Computed values

La$_2$Ni$_4$P$_3$ (space group I-4m2) by r²SCAN => g(E$_F$) 0.28 per eV per atom
SrMg$_6$In$_4$ (space group P-6m2) by r²SCAN => imaginary dielectric function ε$_2$ (interband only) at 0.5 eV 83, imaginary dielectric function ε$_2$ (interband only) at 0.75 eV 67, imaginary dielectric function ε$_2$ (interband only) at 1 eV 44, imaginary dielectric function ε$_2$ (interband only) at 1.25 eV 34, imaginary dielectric function ε$_2$ (interband only) at 1.5 eV 31, imaginary dielectric function ε$_2$ (interband only) at 2 eV 35